Calculated properties

Within r²SCAN, Pt15HfSe16 (Fmm2) is found to have a net magnetic moment of 0.00 μB per atom.
Within r²SCAN, orthorhombic CaCeAg4 (Imm2) (remark: the magnetic order is undecided) is found to have a net magnetic moment of 0.21 μB per atom.